Calculated properties

Crystal, Space group, System, Method, Volume [Å³/atom]
UPd5Al2, I4/mmm, +1.5% biaxial strain in the (110) plane, GGA-PBEsol, 15.8
Ga₂TeSe, "P3m1, trigonal", -, PBEsol+D3, 26.3
GeC, "P6₃/mmc, hexagonal", under uniaxial strain of -3.6% in the [0001] direction, r²SCAN+rVV10, 15.5
Ni₃PtCo₂, "P3m1, trigonal", -, GGA-PBEsol, 11.5